Computed values

Within AMSET without the carriers' screening of phonons (r2SCAN's bands fitted to HSE06's, with spin-orbit coupling), Zn3Al2Se6 in R3 is found to have a μh (AMSET, 900 K) of 3 cm² V⁻¹ s⁻¹, a (S²σ)_max for hole doping (AMSET, T = 900 K) of 5.9 μW/(cm K²), a S (AMSET, p = 10¹⁹ cm⁻³, T = 900 K) of 509 μV K⁻¹, a peak p-type ZT at 900 K with an assumed lattice thermal conductivity of 0.43, a hole drift mobility along the second-best axis at T = 900 K from AMSET of 1 cm² V⁻¹ s⁻¹ and an intrinsic hole–polar-phonon scattering rate at 900 K of 416.4 per ps. Within r²SCAN, tetragonal Bi4CuLa2 in P-4m2, No. 115 is found to have an atomic volume of 30.1 Å^3/atom. Within PBEsol, orthorhombic AlMgY3 in Cmcm, No. 63 is found to have a D_calc of 4.07 g/cc, a formation energy ΔEcp relative to the most competing phases of 23 meV/atom and a DOS at EF of 0.80 per eV per atom. Within r2SCAN+rVV10, SnP2Se6 in R3 is found to have a D_calc of 4.64 g/cc, a formation energy ΔEcp relative to the most competing phases of -49 meV/atom and a crystal binding energy relative to isolated atoms of 3.21 eV per atom. GaSiO3 in P1 was studied in r²SCAN, where its atomic volume equals 14.9 Å^3/atom. Within r2SCAN+rVV10, a (1 0 1)-oriented surface of monoclinic Sc3AsTe in P2_1/m, No. 11 is found to have a surface energy per unit area of 1.01 J/m2. Within r2SCAN+rVV10, a (10-12)-oriented surface of trigonal Bi4Mg5Ba in P-3m1, No. 164 is found to have a surface energy per unit area of 0.45 J/m2. triclinic SrZnFeP2O8 in P-1, No. 2 (temperature: 300) was studied in HSE06, where its τ_4ph⁻¹/τ_tot⁻¹ for heat-carrying phonons at T = 300 K (HSE06, Boltzmann equation) equals 7.6 % and its Λ50 at 300 K (phonon BTE, HSE06) equals 21.3 nm. Within r²SCAN, orthorhombic NiFe2B in Pnma, No. 62 is found to have a magnetic moment per atom of 1.30 μB per atom. Within Boltzmann equation in r2SCAN, monoclinic HfSi2O6 in C2/c, No. 15 is found to have a r2SCAN BTE coherent share of κ_lat at 300 K of 2.81 %, a lattice thermal conductivity anisotropy κ_max/κ_min at 300 K (r2SCAN) of 1.6, a smallest principal value of the lattice thermal conductivity tensor at 300 K calculated with the r²SCAN functional of 8.45 W m⁻¹ K⁻¹, a r2SCAN average phonon linewidth-to-frequency ratio at 300 K of 1.1 % and a directionally averaged lattice thermal conductivity κL at 300 K from the r2SCAN phonon BTE of 10.44 W m⁻¹ K⁻¹. Ba2InGaO5 in Imma was studied in r²SCAN, where its phononic thermal conductivity κph parallel to the crystallographic a axis at 300 K from the BTE at the r2SCAN level equals 2.43 W m⁻¹ K⁻¹, its BTE-calculated b-direction phonon thermal conductivity κph at 300 K in r2SCAN equals 1.29 W m⁻¹ K⁻¹, its lattice thermal conductivity along the c axis at 300 K (BTE, r2SCAN) equals 1.50 W m⁻¹ K⁻¹, its Λ50 at 300 K (phonon BTE, r2SCAN) equals 2.8 nm, its isotopically pure average lattice thermal conductivity at 300 K (r2SCAN, BTE) equals 1.74 W m⁻¹ K⁻¹ and its r2SCAN BTE 4ph share of heat-carrying phonon scattering at T = 300 K equals 19.5 %. rhombohedral GdLiTe2 in R-3m, No. 166 was studied in HSE06, where its calculated minimum direct energy gap equals 2.48 eV.